methylated amorphous SiO2 (a model of SiOCH), with 2.8 Si-CH3 and 1.4 OH per nm², carrying the product of O-H* + CoCp2 → O-Co(C5H5)* + CpH, reaction Co(C5H5)* + H2 → CoH* + CpH, 1.45 nm² cell, gas at 10 Pa by transition-state theory on HSE06-D3(BJ)//r²SCAN+rVV10 (remark: not checked against measurements; a spin crossing wasn't calculated; one patch of a glass that a learned potential made; the precursor's own reaction is doubtful; the product can fall back, so it assumes a further step that takes 1 s; the slab may have a lower form) -> log10 of the net rate per site in s⁻¹, ignoring competing reactions (150 °C) -15.2, log10 of the net rate per site in s⁻¹, ignoring competing reactions (250 °C) -10.9, log10 of the net rate per site in s⁻¹, ignoring competing reactions (350 °C) -8.4, log10 of the net rate per site in s⁻¹, ignoring competing reactions (450 °C) -6.9
bare TiN(100), reaction Ru(cymene)(chd) → Ru(cymene)* + chd* (Ru(cymene)(chd) = (1,3-cyclohexadiene)(p-cymene)ruthenium) at a full inhibitor layer of acetylacetone (enol) (bound by Hacac → C5H7O2* + ½ H2; 3.4 per nm²), less one molecule per cell,, 1.78 nm² cell, gas at 10 Pa by transition-state theory on r²SCAN+rVV10 (remark: not checked against measurements; from a constrained structure, not a true saddle; its electronic state is in doubt; the final products' energy is unknown; with estimated vibrations) -> log10 of the net rate per site in s⁻¹, ignoring competing reactions (150 °C) -53.2, log10 of the net rate per site in s⁻¹, ignoring competing reactions (250 °C) -43.6, log10 of the net rate per site in s⁻¹, ignoring competing reactions (350 °C) -36.9
pristine W(110), reaction [C4H9S]* + SiH2(NEt2)2 → NEt2* + [C4H9S]SiH2(NEt2) (SiH2(NEt2)2 = bis(diethylamino)silane) at a full inhibitor layer of butanethiol (bound by BuSH → C4H9S* + ½ H2; 6.1 per nm²), less one molecule per cell,, 1.48 nm² cell, gas at 10 Pa by transition-state theory on r²SCAN+rVV10 (remark: not checked against measurements; from a constrained structure, not a true saddle; the final products' energy is unknown; the reference layer relaxed to a lower form; with estimated vibrations) -> log10 of the net rate per site in s⁻¹, ignoring competing reactions (150 °C) -49.1, log10 of the net rate per site in s⁻¹, ignoring competing reactions (250 °C) -40.4, log10 of the net rate per site in s⁻¹, ignoring competing reactions (350 °C) -34.4
Ru(dmbd)(CO)2* on a-HfO2 (6.7 OH per nm²), formed via Ru(dmbd)(CO)3 → Ru(dmbd)(CO)2* + CO, reaction Ru(dmbd)(CO)2* + H2 → Ru(dmbd)(CO)(H2)* + CO, 1.19 nm² cell, gas at 10 Pa by transition-state theory on r²SCAN+rVV10 (remark: not checked against measurements; one patch of a glass that a learned potential made; the ligand could probably leave far faster unaided; the precursor's own reaction is doubtful; with estimated vibrations) -> log10 of the net rate per site in s⁻¹, ignoring competing reactions (150 °C) -17.2, log10 of the net rate per site in s⁻¹, ignoring competing reactions (250 °C) -13.1, log10 of the net rate per site in s⁻¹, ignoring competing reactions (350 °C) -10.3, log10 of the net rate per site in s⁻¹, ignoring competing reactions (450 °C) -8.2